2H-SiC (P63mc), Ir substituting for Si, 4.17% Ir | LMBJ | net spin magnetization integrated over the cell: 1 μ_B | maximum local spin moment: 0.404 μ_B